binary-encounter-Bethe (BEB) theory on Hartree-Fock orbitals with an ωB97M-V threshold run on gaseous LaCl3(thf), name: trichloro(tetrahydrofuran)lanthanum (remark: not checked against measurements) finished: ionization rate constant Kiz for Maxwellian electrons at Te = 2 eV = 4.7e-16 m³/s, ionization rate constant Kiz for Maxwellian electrons at Te = 3 eV = 4.4e-15 m³/s, ionization rate constant Kiz for Maxwellian electrons at Te = 5 eV = 3.1e-14 m³/s, ionization rate constant Kiz for Maxwellian electrons at Te = 10 eV = 1.7e-13 m³/s